Formula & Symmetry & System & Method & Work function [eV] \\
\hline
TaWMoAl & Pmmm & (210) surface & r2SCAN meta-GGA & 4.46 \\
In$_{3}$Pt$_{5}$ & Cmmm & (010) face & r2SCAN meta-GGA & 4.39 \\
NRh$_{2}$Zr$_{2}$ & P-3m1 & (01-12) face & r2SCAN meta-GGA & 3.45 \\
AlTi6O3 & P-3m1 & (01-14) surface & r2SCAN meta-GGA & 3.44 \\
MoTa$_{5}$Te$_{4}$ & Cmmm & (010) face & DFT-LDA & 3.92 \\
O$_{2}$Ta$_{3}$ & P4/mmm & (221) face & r2SCAN meta-GGA & 3.62 \\
Ge$_{3}$Hf$_{5}$Si & P6$_{3}$/mcm & (10-10) face & r2SCAN meta-GGA & 4.47 \\
Hf$_{2}$N$_{4}$Zr$_{3}$ & P-3m1 & (10-14) face & r2SCAN meta-GGA & 2.55 \\
C$_{2}$NbZr & I4$_{1}$/amd & (001) face & r2SCAN meta-GGA & 3.47 \\
tungsten diboride & R-3m & (11-20) face & r2SCAN meta-GGA & 4.60 \\
Ge$_{5}$Pt$_{3}$Sm$_{2}$ & Ibam & (121) face & r2SCAN meta-GGA & 3.42 \\
FeGa5 & I4/mcm & (100) surface & r2SCAN meta-GGA & 4.24 \\